First-principles data

Q: What does PBEsol give for alpha-AlAsO4?
A: The lattice constant a is 5.044 angstrom, the unit-cell parameter c is 11.34 angstrom, the crystallographic density Dx is 3.307 g cm⁻³, the mean NN distance is 1.715 angstrom and the avg. distance from As to its 4 NNs is 1.707 angstrom.
Measurements on AlAsO4 (P3121) find a = 5.04 Å (quartz type (C8)) and a density of 3.32 g/cm³ (alarsite).

Task: estimate the PBEsol result for the Mn_Si defect (site 4 of 6) in Si6Ge5Sn in P3m1 (1 in 18).
Answer: lattice constant a 3.933 angstrom, unit-cell parameter c 19.76 angstrom, mean dopant–neighbour distance over the 4 closest atoms 2.485 angstrom and relative change in volume per atom -0.689 %

Q: What does PBE+D3(BJ) give for Pt4SSe7 in Pm?
A: The lattice constant a is 4.816 angstrom, the unit-cell edge length b is 7.492 angstrom, the unit-cell parameter c is 6.491 angstrom, the crystallographic density Dx is 9.678 g cm⁻³, the mean NN distance is 2.486 angstrom and the conventional unit cell angle β is 90.03 deg.

Q: What does PBEsol give for Al2PSb in R3m?
A: The lattice constant a is 4.106 angstrom, the unit-cell parameter c is 20.24 angstrom, the crystallographic density Dx is 3.484 g cm⁻³, the mean NN distance is 2.450 angstrom and the avg. distance from Sb to its 4 NNs is 2.607 angstrom.

Q: What does PBE+D3(BJ) give for the Sn_Hf defect (site 2 of 2) in TaZrHf2Se8 in P2/m (1 in 4)?
A: The lattice constant a is 6.372 angstrom, the unit-cell edge length b is 3.672 angstrom, the unit-cell parameter c is 12.12 angstrom, the mean dopant–neighbour distance over the 6 closest atoms is 2.716 angstrom and the relative change in volume per atom is 1.668 %.

Task: estimate the PBE result for GeSiO4 in C222_1.
Answer: lattice constant a 7.179 angstrom, unit-cell edge length b 7.184 angstrom and unit-cell parameter c 7.116 angstrom

Q: What does r2SCAN give for InScY2N4 in I-4m2?
A: The lattice constant a is 4.775 angstrom and the unit-cell parameter c is 9.428 angstrom.

Task: estimate the LDA result for the Sb_Os defect in double perovskite OsLiBa2O6 (1 in 4).
Answer: lattice constant a 8.022 angstrom, mean dopant–neighbour distance over the 6 closest atoms 1.997 angstrom and relative change in volume per atom 1.619 %

Q: What does PBE give for Mg3CdO4 in Cm?
A: The lattice constant a is 12.22 angstrom, the unit-cell edge length b is 3.373 angstrom, the unit-cell parameter c is 5.872 angstrom, the crystallographic density Dx is 3.887 g cm⁻³, the mean NN distance is 2.016 angstrom and the conventional unit cell angle β is 118.4 deg.

Q: What does PBEsol give for the Ti_In defect in RuIn in Pm-3m (1 in 16)?
A: The lattice constant a is 3.174 angstrom, the mean dopant–neighbour distance over the 8 closest atoms is 2.705 angstrom and the relative change in volume per atom is -0.802 %.

Q: What does r²SCAN+D3(BJ) give for Br substituting for S (site 3 of 4) in InGa3S4 in P3m1 (1 in 16)?
A: The lattice constant a is 3.638 angstrom, the unit-cell parameter c is 15.96 angstrom, the mean dopant–neighbour distance over the 3 closest atoms is 2.792 angstrom and the relative change in volume per atom is 0.599 %.

Task: estimate the PBE+D3(BJ) result for the Cl_S defect (site 4 of 5) in W4S5Se3 in P3m1 (1 in 15).
Answer: lattice constant a 3.200 angstrom, unit-cell parameter c 24.78 angstrom, mean dopant–neighbour distance over the 3 closest atoms 2.539 angstrom and relative change in volume per atom 0.111 %

Task: estimate the rVV10 result for the Bi_Te defect (site 1 of 2) in a sheet of GeSb2Se2Te2 (1 in 8).
Answer: lattice constant a 4.174 angstrom, thickness between the outermost atoms 11.07 angstrom, mean dopant–neighbour distance over the 3 closest atoms 3.032 angstrom and relative change in area per atom -0.285 %

Q: What does PBEsol give for CuPt-ordered GaInAs2?
A: The lattice constant a is 4.160 angstrom and the unit-cell parameter c is 20.44 angstrom.

Task: estimate the PBEsol result for Ta substituting for Hf in D023 HfAl3 in I4/mmm (10% Ta).
Answer: lattice constant a 3.965 angstrom, unit-cell parameter c 17.02 angstrom, mean dopant–neighbour distance over the 12 closest atoms 2.851 angstrom and relative change in volume per atom -0.746 %

Task: estimate the PBEsol result for the P_C defect in Si2CGe in Pmn2_1 (12.5% P).
Answer: lattice constant a 3.500 angstrom, unit-cell edge length b 7.168 angstrom, unit-cell parameter c 4.882 angstrom, mean dopant–neighbour distance over the 4 closest atoms 2.278 angstrom and relative change in volume per atom 4.168 %